loss of one H atom from adsorbed Ir(CH2CHCH2)(CO)3 to the Ir(111) surface, leaving Ir(CH2CCH2)(CO)3* and H*, at a CH2CHCH2 precoverage of 3.1 per nm², simulation cell of 1.61 nm² in the surface plane by rev-vdW-DF2 (remark: this method missed its lab check on clean surfaces' barriers; the barrier may be far too high, as the path may not begin at the reactant's lowest pose) -> transition-state energy relative to the gas-phase reactant -2.60 eV, ΔEa,app (covered − clean), with gas-phase reference states 0.87 eV
loss of one H atom from adsorbed CH3CH2OH to the Ru(0001) surface, leaving CH3CH2O* and H*, at a C2H5 precoverage of 4.9 per nm², simulation cell of 1.02 nm² in the surface plane by optB88-vdW//rev-vdW-DF2 (remark: the same calculation in rev-vdW-DF2 missed its lab check on clean surfaces' barriers; the layer has a lower arrangement that the search missed; the layer rearranges into a lower form than its reference; the search may have missed a lower arrangement of the layer; any barrier to entering the layer is left out) -> transition-state energy relative to the gas-phase reactant -0.19 eV